Computed values

At the PBEsol level, La4OsRhFe2Si8 (Cm) shows a density of states within about 0.4 eV of the Fermi energy of 0.547 states/eV per atom.
According to PBEsol+SOC, the Sc-Mn-Pd compound Sc5MnPd4 (P4/mmm) (magnetic moments reversed on every other (110) plane) has a density of states within about 0.4 eV of the Fermi energy of 0.876 states/eV per atom and a largest magnitude of the atomic orbital moment μL of 0.015 μB.